Computed values

| compound | system | theory | result |
|---|---|---|---|
| intermediate in the aqueous cleavage of the Si-N bond of Si(NHSiH3)2F-NHSiH3 (a cluster model of silicon nitride) by H3PO4 with H3O⁺ | 3 further explicit waters, etchant at 1 mol/L, its parts already together, associative path; at this point: adduct | B3LYP-D4/C-PCM | Si(central)–N(leaving) bond length 1.875 angstrom; new Si–O bond length 1.834 angstrom; angle between the newly formed bond and the leaving-group bond 88 deg |
| second transition state in the aqueous cleavage of the Si-N bond of Si(NH2)2F-NHSiH3 (a cluster model of silicon nitride) by F⁻ with NH4⁺ | 3 further explicit waters, etchant at 1 mol/L, its parts already together, associative path; at this point: H transfer | B3LYP-D4/C-PCM | Si(central)–N(leaving) bond length 1.830 angstrom; abs(ν_imag) 1058 cm⁻¹ |
| first TS of Si-N bond scission by the OH⁻ ion in aqueous solution (Si(NH2)(OH)2-NH2 cluster model of silicon nitride) | 3 further explicit waters, etchant at 1 mol/L, associative path; at this point: Si-O forms and H transfer | B3LYP-D4/C-PCM | Si(central)–N(leaving) bond length 1.718 angstrom; abs(ν_imag) 131 cm⁻¹; internuclear distance of the nascent Si–O bond 2.540 angstrom; angle between the incoming and leaving groups at the reaction center 79 deg |
| second transition state in the aqueous cleavage of the Si-N bond of Si(NH2)2F-NHSiH3 (a cluster model of silicon nitride) by F⁻ | 4 further explicit waters, etchant at 1 mol/L, associative path; at this point: 2 H transfers | B3LYP-D4/C-PCM | Si(central)–N(leaving) bond length 1.765 angstrom; abs(ν_imag) 925 cm⁻¹ |